First-principles data

At the DD-RSH-CAM level, the point defect La_Dy in bixbyite dysprosia (Wyckoff 8a site, 6-fold coordinated by O, mean neighbour distance 2.28 Å) (remark: less sure for a partly filled d or f shell; the host's gap may be too wide) shows a (0/-) CTL above the VBM of 6.28 eV and a (0/-) CTL below the CBM of 0.46 eV.